compound & symmetry & system & functional & remark & surface energy [J/m²] & expt. \\
\hline
Co2Ni2Cu & R-3m & (10-11) surface, 4.2 Å film & EAM (force field) & - & 2.07 & - \\
magnesia(110) surface & - & film 6.0 angstroms in thickness & DFT-LDA & doubtful: it includes the strain energy of another functional's geometry & 2.41 & MgO (Fm-3m): surface energy = 1.2 J/m² (298 K) \\
Al$_{2}$Ga$_{3}$Sb$_{5}$(11-20) surface & R3m & film 6.5 angstroms in thickness & PET-OMat-S+D3(BJ) (machine-learned potential) & - & 0.71 & - \\
Ge$_{2}$Pd$_{2}$Sr(100) surface & I4/mmm & film 6.6 angstroms in thickness & PET-OMAD-S (machine-learned potential) & - & 0.92 & - \\
CdBiS2Br & C2/m & (100) surface, 19.9 Å film & DFT (PBE) & - & 0.31 & - \\
Ru2GeSi & P21 & (100) surface, 9.5 Å film & DFT (PBEsol) & - & 2.07 & - \\
Ta2VC3 & Immm & (001) surface, 18.6 Å film & MACE-MPA-0 (machine-learned potential) & - & 2.72 & - \\
GeO$_{4}$Sn(110) surface & I4$_{1}$md & film 7.0 angstroms in thickness & rigid-ion Morse (force field) & - & 1.96 & - \\
CoNi2Si6 & Immm & (100) surface, 5.7 Å film & DFT (PBE) & - & 1.50 & - \\
Mg$_{2}$O$_{5}$Zn$_{3}$(100) surface & C2/m & film 13.6 angstroms in thickness & rigid-ion Morse (force field) & - & 1.41 & - \\
Mn$_{2}$S$_{3}$Zn(001) surface & Immm & film 21.4 angstroms in thickness & DFT (PBEsol) & not the ground state & 0.76 & - \\
NiRu$_{5}$(100) surface & Pmn2$_{1}$ & film 6.8 angstroms in thickness & r²SCAN+rVV10 & doubtful: it includes the strain energy of another functional's geometry & 3.63 & - \\
fluorite-type In$_{2}$Pt(111) surface & - & film 11.2 angstroms in thickness & DFT (PBE) & - & 0.73 & - \\
AlBNP(11-20) surface & P3m1 & film 7.9 angstroms in thickness & PET-OMAD-S (machine-learned potential) & - & 1.45 & - \\
MoSi$_{8}$W$_{3}$(010) surface & Cmmm & film 3.9 angstroms in thickness & PET-OMAD-S (machine-learned potential) & - & 2.46 & - \\
Al$_{5}$GaN$_{6}$(10-10) surface & P31m & film 14.1 angstroms in thickness & PBE+D3 & doubtful: it includes the strain energy of another functional's geometry & 2.52 & - \\
gallium antimonide(110) surface & - & film 10.8 angstroms in thickness & DFT-LDA & doubtful: it includes the strain energy of another functional's geometry & 0.65 & - \\
InAlP2 & P3m1 & (11-20) surface, 8.0 Å film & DFT (PBE) & doubtful: it includes the strain energy of another functional's geometry & 0.59 & - \\
In2PAs & P3m1 & (11-20) surface, 8.4 Å film & DFT-LDA & - & 0.61 & - \\
Cu$_{2}$Si$_{2}$Th(100) surface & I4/mmm & film 8.2 angstroms in thickness & r²SCAN+D3(BJ)-ATM & - & 1.93 & - \\
AgIrRu$_{2}$(110) surface & Pmmm & film 6.7 angstroms in thickness & PET-OMAD-S (machine-learned potential) & - & 2.04 & - \\
As$_{4}$Ga$_{3}$In(010) surface & Cm & film 10.2 angstroms in thickness & DFT (PBEsol) & - & 0.54 & - \\
CoNiSi$_{2}$(001) surface & P2$_{1}$ & film 4.4 angstroms in thickness & vdW-DF2 & doubtful: it includes the strain energy of another functional's geometry & 0.80 & - \\
Al$_{2}$GaInN$_{4}$(100) surface & I-4 & film 11.5 angstroms in thickness & rVV10 & doubtful: it includes the strain energy of another functional's geometry & 2.67 & - \\